{"formula": "orthorhombic GdVO3", "xc": "r2SCAN+U", "nearest-neighbour V–O distance [Å]": 1.98, "nearest-neighbour Gd–O distance [Å]": 2.28}
{"formula": "Zr3Al2O", "sg": "P4132, #213", "case": "V_Zr^0 defect, Zr-rich", "xc": "DFT-r2SCAN", "E_form [eV]": 2.23}
{"formula": "InGaZnO4", "sg": "P2/m, #10", "case": "Al_Ga–Hf_In complex, an ordered alloy", "xc": "DFT-HSE06", "pairing energy for Al_Ga^0 + Hf_In^+1 -> (Al_Ga–Hf_In)^+1 (> 0 is attractive) [eV]": 0.06}
{"formula": "bixbyite Sc2O3", "case": "vacancy-mediated La diffusion on the Sc sublattice, q=-3", "xc": "DFT-HSE06", "3D migration energy barrier Em [eV]": 2.95}
{"formula": "fluorite-type SrF2", "case": "migration of the Sr vacancy, q=-2", "xc": "RPA+ on HSE06's orbitals", "remark": "not checked against measurements", "E_mig for a single NN jump of 4.09 Å [eV]": 2.29}
{"formula": "Sr4OCl6(10-10) surface", "sg": "P63mc, #186", "case": "terminated by Cl over 2 Cl", "xc": "r2SCAN+rVV10", "energy separation of unfilled surface states below the conduction-band bottom [eV]": 0.11, "average surface stress (fxx + fyy)/2 (positive in tension) [N/m]": 0.1}
{"formula": "Sr3B2S6", "sg": "C2/c, #15", "case": "S_i defect, in the growth that favours it most", "xc": "r2SCAN with HSE06 band edges", "remark": "further charges may be stable", "defect formation energy of the 0 charge state for EF at the valence band edge [eV]": 0.90, "defect formation energy of the -2 charge state for EF at the valence band edge [eV]": 4.48}
{"formula": "ordered Hf0.5Zr0.5O2", "sg": "Pc, #7", "case": "W_Hf–H_i complex, an ordered alloy", "xc": "DFT-r2SCAN", "remark": "some electrons of W_Hf–H_i(-3) may be the host's own", "pairing energy for W_Hf^-2 + H_i^-1 -> (W_Hf–H_i)^-3 (> 0 is attractive) [eV]": 0.47}
{"formula": "ordered Ge0.25Si0.75O2(10-10) surface", "sg": "P3221, #154", "case": "terminated by half a layer of Si over 2 O, from the bulk band edges", "xc": "DFT-r2SCAN", "electron affinity (EA) [eV]": 2.54}
{"formula": "NiSi(010) surface", "sg": "Pmmn, #59", "case": "terminated by half a layer of NiSi over NiSi", "xc": "DFT-r2SCAN", "Δz of surface Ni (positive away from the slab center) [Å]": -0.43, "Δz of surface Si (positive away from the slab center) [Å]": -0.30}
{"formula": "pyrochlore Y2Ge2O7", "case": "O_i defect", "xc": "r2SCAN with HSE06 band edges", "unpaired electron count at charge +2": 2, "unpaired electron count at charge +1": 1, "unpaired electron count at charge 0": 0.00, "unpaired electron count at charge -1": 1, "unpaired electron count at charge -2": 0.00}
{"formula": "1T-SnSe2", "sg": "P-3m1", "case": "Se vacancy, in the growth that favours it most", "xc": "r2SCAN+rVV10 with HSE06 band edges", "remark": "further charges may be stable", "formation energy with the Fermi level at midgap [eV]": 0.92}